Computed values

At the r2SCAN meta-GGA level, a neutral nitrogen interstitial in BiZr (space group #198) (supercell of 32 atoms, under zirconium-rich conditions) shows a formation energy of -0.82 eV.

At the HSE06 hybrid DFT level, tin on the aluminum site in AlCuSTe (space group #24) (sublattice concentration 1/8) shows a calculated gap between filled and empty levels of 0.000 eV.

According to r2SCAN meta-GGA, antimony on the tin site in La2Pt3Sn (space group #194) (sublattice concentration 1/6) has a density of states within about 0.4 eV of the Fermi level of 0.630 states/eV per atom.

At the HSE06 hybrid DFT level, indium on the lead site in F6MgPb (space group #148) (sublattice concentration 1/4) (remark: doubtful: the run may have ended in a false, metastable or unconverged electronic or spin state) shows a calculated widest gap near the Fermi level of 4.842 eV, a calculated gap between filled and empty levels of 0.000 eV and a largest spin moment on one atom of 0.148 μB.